First-principles data

Q: What does CHGNet 0.3.0+D3(BJ) (machine-learned potential) give for Al4Te2SeS (P3m1) (+3% biaxial strain in the (0001) plane, other dimensions held)?
A: The lowest optical phonon frequency at Γ (imaginary shown as negative) is 15.55 cm⁻¹.

Task: estimate the GW (G0W0@PBEsol) result for anatase TiO2 (I41/amd) (-1.2% biaxial strain in the (001) plane).
Answer: calculated minimum direct band gap 4.063 eV
When unstrained TiO2 (anatase, I41/amd) is measured, the smallest direct gap is 3.5 eV.